[r²SCAN] V16Cd8C11 (P2/m): ρ_calc = 7.11 g/cc, energy above the convex hull of competing phases = 31 meV per atom, cohesive energy Ec = 5.21 eV/atom, DOS at the Fermi level = 0.50 per eV per atom
[r²SCAN] Zr5Pb2B8 (P-6m2): ρ_calc = 7.91 g/cc, energy above the convex hull of competing phases = 47 meV per atom, cohesive energy Ec = 6.43 eV/atom, DOS at the Fermi level = 0.27 per eV per atom
[r2SCAN+U] BaTi4O6 (P4/mmm): ρ_calc = 5.26 g/cc, energy above the convex hull of competing phases = 62 meV per atom
[r²SCAN] BaPtO3 (P63/mmc): ρ_calc = 8.99 g/cc, energy above the convex hull of competing phases = 130 meV per atom, cohesive energy Ec = 4.86 eV/atom
[r²SCAN] AgF (P63/mmc): ρ_calc = 7.43 g/cc, energy above the convex hull of competing phases = -18 meV per atom, cohesive energy Ec = 3.03 eV/atom; vs lab value: AgF (Fm-3m): cohesive energy 136 kcal/mol (six-coordinate structure); AgF (rock salt (B1), Fm-3m): density 7.076 g/cm³
[r2SCAN+rVV10] Hf2WTe2 (I4/mmm): ρ_calc = 11.42 g/cc, cohesive energy Ec = 5.88 eV/atom, DOS at the Fermi level = 0.453 per eV per atom
[HSEsol] Cu16CdBe7SnSi7Te32 (P-42m): ρ_calc = 5.79 g/cc, energy above the convex hull of competing phases = 26 meV per atom
[r2SCAN+rVV10] Lu2Bi2In2S9 (P21/m): ρ_calc = 5.92 g/cc, energy above the convex hull of competing phases = 20 meV per atom, cohesive energy Ec = 4.32 eV/atom
[r2SCAN+rVV10] Ba3(O2)7 (C2/m): ρ_calc = 4.15 g/cc, energy above the convex hull of competing phases = 40 meV per atom, cohesive energy Ec = 3.88 eV/atom, DOS at the Fermi level = 0.19 per eV per atom
[r2SCAN+rVV10] Al2Si9C9O4 (P3m1): ρ_calc = 3.33 g/cc, energy above the convex hull of competing phases = 94 meV per atom, cohesive energy Ec = 6.51 eV/atom
[r²SCAN] SrCaCu4 (Imm2): ρ_calc = 5.44 g/cc, energy above the convex hull of competing phases = 68 meV per atom, cohesive energy Ec = 3.28 eV/atom, DOS at the Fermi level = 0.37 per eV per atom
[r²SCAN] LaThB4C2 (Pbam): ρ_calc = 7.48 g/cc, energy above the convex hull of competing phases = 96 meV per atom, cohesive energy Ec = 6.71 eV/atom, DOS at the Fermi level = 0.31 per eV per atom
[r²SCAN] NbNi8 (I4/mmm): ρ_calc = 9.29 g/cc, energy above the convex hull of competing phases = 29 meV per atom, cohesive energy Ec = 4.95 eV/atom, DOS at the Fermi level = 1.09 per eV per atom
[GGA-PBEsol] LiCu3SiTe4 (P-43m): ρ_calc = 5.81 g/cc, energy above the convex hull of competing phases = 116 meV per atom, DOS at the Fermi level = 0.11 per eV per atom
[GGA-PBEsol] NiPt3Si4 (P21/m): ρ_calc = 11.09 g/cc, energy above the convex hull of competing phases = 4 meV per atom, DOS at the Fermi level = 0.26 per eV per atom
[r2SCAN+D4] SiTeS (P-1): ρ_calc = 3.50 g/cc, energy above the convex hull of competing phases = 28 meV per atom